{"compound": "Ca6S5", "space_group": "C2/m", "method": "SCAN+rVV10", "remark": "doubtful: it includes the strain energy of another functional's geometry", "formation energy [eV/atom]": -2.2}
{"compound": "CoNi intermetallic", "space_group": "P4/nmm", "method": "PBEsol", "V/N [Å^3/atom]": 10}
{"compound": "ScCo3B2", "space_group": "P6/mmm", "method": "r2SCAN", "formation energy [eV/atom]": -0.5}
{"compound": "MgMnMo2O8 (magnesium manganese molybdenum oxide)", "space_group": "P2", "system": "1 + 1 superlattice", "method": "r2SCAN", "net magnetization [μB per atom]": 0.4}
{"compound": "Cs3RbSn4Sb4", "space_group": "Cm", "method": "MACE-MPA-0 (machine-learned potential)", "Debye characteristic temperature from elastic data [K]": 136.5}
{"compound": "Pt2Ge2TeSe", "space_group": "P2_1", "system": "2 + 2 superlattice", "method": "r2SCAN", "V/N [Å^3/atom]": 20}
{"compound": "CrB-type VB", "space_group": "Cmcm", "method": "PBEsol", "electronic density of states near the Fermi level (within about 0.4 eV) [states/eV per atom]": 0.326}
{"compound": "BiNbO4 (bismuth niobium oxide)", "space_group": "P2/c", "method": "DD-r²SCANH", "calculated energy gap [eV]": 3.6, "lab value": "BiNbO4 (phase not stated): band gap 3.5 eV"}
{"compound": "La2Lu2Si2O", "space_group": "I4/mmm", "method": "PBEsol", "electronic density of states near the Fermi level (within about 0.4 eV) [states/eV per atom]": 0.730}
{"compound": "CaMnO2 (calcium manganese oxide)", "space_group": "Pmmm", "system": "3 + 3 superlattice", "method": "HSE06", "net magnetization [μB per atom]": 1.2}
{"compound": "Mg2Pd3Au3 intermetallic", "space_group": "P2_1/m", "system": "2 + 2 superlattice", "method": "r2SCAN", "V/N [Å^3/atom]": 16}
{"compound": "TaNbSe2S2", "space_group": "Pm", "system": "2 + 2 superlattice", "method": "r²SCAN+D3(BJ)", "electronic density of states near the Fermi level (within about 0.4 eV) [states/eV per atom]": 0.482}